First-principles data

## C₁₅H₁₃F₂NO₄ in #2
r²SCAN+rVV10 results
average net Bader charge per C atom: 0.43 e
average net Bader charge per H atom: 0.07 e
average net Bader charge per O atom: -1.18 e
average net Bader charge per N atom: -1.31 e
average net Bader charge per F atom: -0.67 e

## C4H4N4O2 in P21/c
r²SCAN+rVV10 results
average net Bader charge per C atom: 0.82 e
average net Bader charge per H atom: 0.33 e
average net Bader charge per O atom: -0.51 e
average net Bader charge per N atom: -0.89 e